Simulation summary

- rhombohedral MgGeTe₂ (space group R3̄m), Mg vacancy: r²SCAN+rVV10 with HSE06 band edges (remark: Its formation energy is below zero at every Fermi level, so either the crystal takes up this defect in bulk, or a competing phase that would limit it isn't listed) (0/−) CTL above the VBM 0.00 eV, (0/−) CTL below the CBM 0.63 eV, (−/2−) CTL above the VBM 0.00 eV, (−/2−) CTL below the CBM 0.62 eV
- ilmenite-type calcium tin oxide, self-trapped hole: r2SCAN meta-GGA self-trapping energy EST 0.66 eV, energy level above the valence band maximum 2.07 eV, lattice distortion energy 1.41 eV
- cubic indium sesquioxide, Zn–vacancy defect pair (Zn_In–V_In): HSE06 hybrid DFT (remark: Zn_In–v_In(-4) may not be converged; shallow levels aren't counted) minimum stable defect charge q -4 e
- tetragonal BaRh₂B₂ (barium rhodium boride) (space group I4/mmm), (101) surface plane, terminated by a half layer of Ba over Rh: r2SCAN meta-GGA specific surface energy 1.6 J/m2
- Heusler Co₂TiGa, (110) surface plane, terminated by Co₂TiGa over Co₂TiGa: r2SCAN meta-GGA specific surface energy 2.3 J/m2
- RbMgCl3 (space group P63/mmc), (10-11) surface, ending in RbCl2 (out of RbCl3) over RbCl, from the bulk band edges: HSE06 hybrid DFT VBM depth below vacuum 7.5 eV
- hexagonal Ti₆Sn₂P (titanium tin phosphide) (space group P6̄2m), (112̄0) surface plane, terminated by Ti over 2 Ti and, on the other side, terminated by 2 Ti over Sn₂P: r2SCAN meta-GGA average surface energy 1.83 J/m2, average of the principal surface stresses (mean of both faces, tension positive) 0.6 N/m
- alpha-quartz silicon dioxide (space group P3₂21), B–P defect pair (B_Si–P_Si): HSE06 hybrid DFT binding energy of the complex for EF at the VBM (energy cost of separating the pair) -0.07 eV, binding energy of the complex for EF at midgap (energy cost of separating the pair) 1.35 eV, binding energy of the complex for neutral pair from neutral constituents (energy cost of separating the pair) 5.85 eV
- Ta3TeI7 (space group P63mc): r²SCAN+rVV10 calculated electronic band gap of a single layer 0.86 eV, calculated Eg,dir (monolayer) 0.87 eV
- monoclinic Ge₃Se₄ (space group C2/m), (201̄) surface plane, terminated by Se over Ge: r2SCAN meta-GGA specific surface energy 0.1 J/m2
- CsMgH3 (space group R-3m), K on Cs's site, site 3a at 0 0 0: HSE06 hybrid DFT (2+/0) CTL above the VBM 1.04 eV, (2+/0) CTL below the CBM 2.63 eV
- Li2W2O7 (space group P-1), Ta on W's site, site 2i at 0.19 0.95 0.84: r²SCAN with HSE06 band edges (remark: further charges may be stable) unpaired electron count at charge +2 1, unpaired electron count at charge +1 0.00, unpaired electron count at charge -1 0.00
- orthorhombic Ba₂In₅P₅ (barium indium phosphide) (space group Pnma), P-site C, 4c site (0.3, 0.25, 0.12), most favorable growth conditions for this defect: r²SCAN+rVV10 with HSE06 band edges energy of formation for net charge 0 with the electron chemical potential at the VBM 2.77 eV, energy of formation for net charge -1 with the electron chemical potential at the VBM 2.79 eV
- monoclinic RuPS (space group P2₁/c), (010) surface plane, terminated by PS over 2 Ru: r2SCAN meta-GGA height of occupied surface states above the valence-band maximum (VBM) 0.39 eV, direction-averaged surface stress (tensile positive) 0.4 N/m
- tetragonal Nb₂Ir₂GaSb (niobium iridium gallium antimonide) (space group I4̄2d), Sb-site Se: HSE06 hybrid DFT (remark: further charges may be stable) (+/0) CTL above the VBM 0.97 eV, (+/0) CTL below the CBM 0.00 eV
- chalcopyrite silver gallium diselenide, H interstitial, growth conditions giving the lowest defect formation energy: r²SCAN with HSE06 band edges defect formation energy with EF halfway between the VBM and CBM 1.46 eV
- Ba(BF4)2 (space group C2/m), Na on Ba's site: r²SCAN with HSE06 band edges (remark: further charges may be stable) full width at half maximum of the emission band at 300 K for electron capture at charge 0 1.17 eV
- rock-salt ScN (space group Fm-3m), (210) surface, ending in ScN over ScN: r2SCAN meta-GGA out-of-plane displacement of outer scandium atoms (positive away from the slab centre) -0.11 Å, out-of-plane displacement of outer nitrogen atoms (positive away from the slab centre) -0.09 Å
- ScAu2 (space group I4/mmm), neutral Sc vacancy, Sc-rich: r2SCAN meta-GGA formation energy without structural relaxation 3.85 eV, variation of the total magnetic moment 0.0 μB
- Sb1.25Rh0.75Te3 (space group R-3m), random alloy: r²SCAN+rVV10 mean atomic volume 29 Å^3/atom
- rhombohedral GaMoF₆ (gallium molybdenum fluoride) (space group R3̄), (0001) surface plane, terminated by a half layer of Ga over 3 F: r²SCAN+U calculated surface electronic gap 1.67 eV
- half-Heusler ScNiSb, Sb-site Se: DD-RSH-CAM (+/0) CTL above the VBM 0.08 eV, (+/0) CTL below the CBM 0.03 eV
- tetragonal Nb₄N₅ (niobium nitride) (space group I4/m), dilute S solute: r2SCAN meta-GGA (remark: it replaces N; with a chemical potential of -0.08 eV for the replaced atom) solution energy relative to the elemental solute 1.82 eV
- orthorhombic perovskite YGaO₃, self-trapped hole: r2SCAN meta-GGA self-trapping energy EST 0.55 eV, energy level above the valence band maximum 1.75 eV, lattice distortion energy 1.20 eV
- tetragonal Ba-Ag-Ga-Al compound Ba₂AgGa₃Al₄ (space group P4̄m2), neutral Ba vacancy, Ba-rich regime: r2SCAN meta-GGA energy of formation 3.3 eV
- orthorhombic Ba₅ZrN₄F₂ (space group Amm2), (100) surface plane, terminated by a half layer of BaF₂ over Ba₂N: r2SCAN meta-GGA out-of-plane displacement of outer fluorine atoms (positive away from the slab centre) -0.22 Å, out-of-plane displacement of outer barium atoms (positive away from the slab centre) 0.00 Å
- AlTaO4 (space group C2/m), N on O's site, site 4i at 0.36 0 0.3, in the growth that favours it most: r²SCAN with HSE06 band edges (remark: further charges may be stable) energy of formation for net charge 0 with the electron chemical potential at the VBM 2.45 eV, energy of formation for net charge -1 with the electron chemical potential at the VBM 4.86 eV
- monoclinic hafnium dioxide, C–S defect pair (C_O–S_O): HSE06 hybrid DFT (remark: the host may rearrange around C_O–S_O(+8); C_O–S_O(+8) may not be converged; a level of C_O–S_O may be missing) net magnetic moment of the defect with charge +8 0 μB
- LuHoGe2O7 (space group P41212), random alloy: HSE06 hybrid DFT (remark: 4f levels left out) calculated VBM–CBM gap 5.7 eV
- GdFeO3-type bismuth manganite, neutral Bi vacancy, Bi-rich regime: r²SCAN+U variation of the total magnetic moment -3 μB
- GaAs (gallium(III) arsenide), Be–S defect pair (Be_Ga–S_As): HSE06 hybrid DFT net magnetic moment of the defect with charge 0 0 μB
- La2Ti2O7 (space group Cmc21), (010) surface, ending in O over LaO: r2SCAN meta-GGA specific surface energy 0.7 J/m2